magnesium-doped ZrO<sub>2</sub>, antipolar orthorhombic phase (Pbca), 9.38% of cation sites doped, 4.69% of oxygen sites vacant as compensation, no applied stress, one SQS realization with cell contents Zr<sub>29</sub>Mg<sub>3</sub>O<sub>61</sub> / r2SCAN+rVV10 (remark: not checked against measurements) / shortest edge of the pseudocubic cell: 5.056 Å / middle edge of the pseudocubic cell: 5.115 Å / longest edge of the pseudocubic cell: 5.180 Å
nickel silicide NiSi<sub>2</sub>, close-packed step with a triangular microfacet (type B) between (111) terraces, fluorite structure, unreconstructed, terrace ending in a whole Si-Ni-Si layer, one layer high, from the vicinal (110) surface with terraces 4.4 Å wide, second lowest-energy edge termination in PBEsol at midway chemical potentials, whose least coordinated atom is Ni with 4 neighbours, with 1 fewer Si atom per period than the crystal and its terraces would have / DFT (PBEsol) (remark: the same calculation in r2SCAN+rVV10 missed its lab check) / step formation energy per period (chemical potentials midway between the pure elements' limits): 1345 meV / step formation energy per length (chemical potentials midway between the pure elements' limits): 352.8 meV/Å / step formation energy per period (Ni-rich, at pure Ni's chemical potential): 1007 meV / step formation energy per period (Si-rich, at pure Si's chemical potential): 1683 meV
interstitial O<sub>2</sub> in an amorphous In–Ga–Zn oxide with atomic ratio In:Ga:Zn = 10:1:1, adjacent to a void, where the charge 0 state is a triplet O<sub>2</sub> molecule with no metal bound to either O / DD-PBE0 (remark: a learned potential made the glass; not checked against measurements, and a related check on crystals missed; one site in one model; includes a lasting rearrangement of the glass) / effective correlation energy U: 0.36 eV
monoclinic HfO<sub>2</sub> (No. 14), Fe interstitial (Fe<sub>i</sub>), charge +3, spin 3/2, about Ci symmetry, nucleus: Hf with 7 O at 2.04 to 2.29 Å, 3.8 Å from the atom with the most spin, mean of 2 alike / HSE06 hybrid DFT / net spin on the atom (in its Voronoi cell): 0.002 electrons / net d spin on the atom (in its PAW sphere): 0.001 electrons